{"formula": "CF2 on the pristine TiO2-terminated (001) surface of tetragonal SrTiO3", "case": "coverage 0.83 per nm², intact", "xc": "RPBE-D3//r²SCAN+rVV10", "remark": "not checked against measurements; the real surface's reconstruction is left out; at best metastable, as a reacted form is lower in r2SCAN+rVV10", "adsorption energy (negative if bound) [eV]": -1.75}
{"formula": "surface reaction CCHCO_ads → CHC_ads + CO_ads over Ir(100)", "xc": "RPBE//rev-vdW-DF2", "activation barrier from the adsorbed reactant [eV]": 0.22}
{"formula": "C", "sg": "Fd-3m", "case": "Si on C's site next to a vacancy of C, net spin 1 μB at charge -1 and 0 μB at charge -2", "xc": "r2SCAN", "mass-weighted displacement ΔQ between the charge states (-1/-2) [amu^½ Å]": 0.20, "largest displacement of an atom between the charge states (-1/-2) [Å]": 0.02}
{"formula": "zinc-blende SiGe", "sg": "F-43m", "case": "P–F defect pair (P(Si)–F(i)), an ordered alloy, charge 0, Cs symmetry", "xc": "HSE06 at r²SCAN's lattice", "bond length F-Si (at the defect, 64-site cell, one k-point) [Å]": 1.810, "mean distance from P to 4 Ge neighbours (for the defect's P, 64-site cell, one k-point) [Å]": 2.426}
{"formula": "W(CO)6 on the 2×1 Ge(100) surface, each dimer half OH- and half H-terminated, with the OH ends all on one side of the row", "case": "coverage 0.78 per nm², intact", "xc": "rev-vdW-DF2//r²SCAN+rVV10", "remark": "not checked against measurements", "adsorption energy (negative if bound) [eV]": -0.46}
{"formula": "amorphous Ga-Zn-O with Ga:Zn = 5:1", "case": "O atom (bonded to 2 Ga and 1 Zn; 3.17 Å from the defect) at interstitial H (charge -1; as a hydroxyl; nearest metals Zn at 2.3 Å, Ga at 2.3 Å, Ga at 2.4 Å, Ga at 2.7 Å and Ga at 3.0 Å)", "xc": "r2SCAN", "remark": "such values missed their lab check; a learned potential made the glass; metals trap two of the electrons; includes a lasting rearrangement of the glass", "quadrupole coupling C_Q of ¹⁷O [MHz]": 2.67, "field-gradient asymmetry η": 0.79}
{"formula": "dissociation of adsorbed CH3C(C)CH2 into CH3C(C)CH* and H* on Si-terminated Mo5Si3(110)", "xc": "harmonic transition-state theory on RPBE//rev-vdW-DF2", "log10 of the forward rate constant in s⁻¹ (200 °C)": 3.0, "log10 of the forward rate constant in s⁻¹ (300 °C)": 4.9, "log10 of the forward rate constant in s⁻¹ (400 °C)": 6.3, "log10 of the backward rate constant in s⁻¹ (300 °C, per site at unit coverages)": 5.1}
{"formula": "(0001) face of β-Si3N4 bearing 6.0 NH2 and 6.0 NH per 100 Å²", "case": "reaction N-H* + SiH3Me → N-SiH2Me* + H2 (first ligand exchange), 1.50 nm² cell", "xc": "transition-state theory on HSE06-D3(BJ)//r²SCAN+rVV10 with a ωB97M-V cluster correction", "remark": "r2SCAN+rVV10 missed its lab check on barriers", "log10 of the rate of crossing the barrier in s⁻¹ (from the gas at 1 Torr, per free site, 100 °C)": -13.7, "log10 of the rate of crossing the barrier in s⁻¹ (from the gas at 1 Torr, per free site, 200 °C)": -10.4, "log10 of the rate of crossing the barrier in s⁻¹ (from the gas at 1 Torr, per free site, 300 °C)": -8.2, "log10 of the rate of crossing the barrier in s⁻¹ (from the gas at 1 Torr, per free site, 400 °C)": -6.7, "log10 of the rate constant of crossing the barrier in s⁻¹ (from the adsorbed state, 100 °C)": -8.0, "log10 of the rate constant of crossing the barrier in s⁻¹ (from the adsorbed state, 200 °C)": -4.0}